We ran EAM (force field) on Cu3Co in Fm-3m (remark: not the ground state) and found that its elastic constant C11 is 120.6 GPa, its elastic constant C12 is 135.8 GPa and its elastic constant C44 is 86.85 GPa. We ran DFT (PBEsol) on an isolated sheet of GeMoTe3 (remark: not the ground state; doubtful) and found that its largest spin moment on one atom is 1.882 μB. When CoNiSnSi in P4mm (ε_biax = -1.5% in the (001) plane) is calculated with DFT (LDA), the volume is 13.1 Å³/atom. When ScBN2 in P3m1 is calculated with DFT (r2SCAN), the formation energy is -0.84 eV/atom. We ran DFT (LDA) on ordered Ge0.75Si0.25 in P-6m2 (ε_[0001] = +1.5%, uniaxial) and found that its volume is 22.0 Å³/atom. When TaNbO5 in P2/m is calculated with DFT (PBE), the volume is 17.8 Å³/atom. We ran DFT (PBEsol) on Ge2SbAuTe5 in P3m1 (ε_biax = +1% in the (0001) plane) and found that its density of states within about 0.2 eV of the Fermi level is 0.606 states/eV per atom. We ran MACE-MPA-0+D3(BJ) (machine-learned potential) on Sn2GeSe6 in P-31m (ε_biax = +1.2% in the (0001) plane) and found that its lowest optical phonon at the zone centre (negative if imaginary) is 44.45 cm⁻¹.